Computed values

r²SCAN run on CoSi₂ (#225), unsupported 1.84-nm-thick nanosheet with (111) faces, made, 18 atomic planes, Si termination top and bottom, bulk-truncated d12(Si–Co) = 0.77 Å, 300 K, I ∥ [101̄] (remark: not checked against measurements) finished: Sharvin conductance per unit width with EF shifted by -0.2 eV = 19.3 G₀/nm, Sharvin conductance per unit width with EF shifted by -0.1 eV = 19.6 G₀/nm, Sharvin conductance per unit width with EF shifted by +0.1 eV = 18.6 G₀/nm, Sharvin conductance per unit width with EF shifted by +0.2 eV = 15.7 G₀/nm